We ran r2SCAN, with half a hole on Al(NH$_{3}$)Br$_{3}$ (R3m) (element: N, hole: half) and found that its first inflection of the N K edge with half a hole is 404.3 eV, its first peak of the N K edge with half a hole is 404.9 eV, its cross-section at the first peak of the N K edge with half a hole is 3.730 Mb and its tallest peak of the N K edge with half a hole is 404.9 eV.